Simulation summary

Formula & Space group & experimental value & Theory & Formation energy per atom [eV atom⁻¹] \\
\hline
SrSc2SiO6 & Pnma & - & DFT (r2SCAN) & -3.5 \\
cubic spinel O4SiZn2 & - & O4SiZn2 (R-3): formation enthalpy -1636.7 kJ/mol, or -2.4233 eV/atom (298 K) & DFT (r2SCAN) & -2.2 \\
beta-MoNi4 & - & - & DFT (r2SCAN) & 0.0 \\
Ti3Mn3Si2As & P-62m & - & DFT (r2SCAN) & -0.7 \\
cubic Cr4FeNaS8 & F-43m & - & DFT (r2SCAN) & -1.0 \\
orthorhombic B3CoFe3 & Pnma & - & DFT (r2SCAN) & -0.2 \\
rhombohedral Al2MgO6Ti & R3 & - & DFT (r2SCAN) & -3.2 \\
triclinic AgAsInO5 & P-1 & - & HSE06+D3 & -1.1 \\